First-principles data

ordered Ga0.5Al0.5P [No. 156]; DFT-LDA; average volume per atom 19.8 Å³ per atom
Li2HfBr2I4 [No. 12]; PET-OMat-S (machine-learned potential); average volume per atom 39.1 Å³ per atom
Zr2CrMnFe2 [No. 12]; DFT (PBEsol); average volume per atom 13.9 Å³ per atom
HgZnSSe [No. 156], +3% equibiaxial strain in (0001); AM05; average volume per atom 25.0 Å³ per atom
La2PtSe [No. 166]; hybrid DFT (HSE06); average volume per atom 28.5 Å³ per atom
ordered BaS0.5Te0.5 [No. 160]; PET-OMAD-S (machine-learned potential); average volume per atom 49.1 Å³ per atom
CsPbBiCl6 [No. 149]; DFT (r2SCAN); average volume per atom 39.4 Å³ per atom
AgCuZnSiSe4 [I-4]; DFT (r2SCAN); average volume per atom 22.6 Å³ per atom